Simulation summary

[ωB97X-D3(BJ)] gas-phase silylation reaction Pt(CH₃)₂(CO)₂ + Si₂H₆ → Pt(SiH₃)(CH₃)(CO)₂ + SiH₃CH₃: Pt–C interatomic distance for the bond that reacts in the first reactant = 2.09 Å, Pt–C Mayer bond order in the first reactant (reacting bond) = 0.88, Hirshfeld charge q_Pt in reactant 1 = 0.27 e, silicon-silicon internuclear separation in the reacting bond of the second reactant = 2.33 Å, order of the reacting silicon-silicon bond in the second reactant from Mayer analysis = 0.95, q_Hirshfeld(Si) at the reaction site in reactant 2 = 0.2 e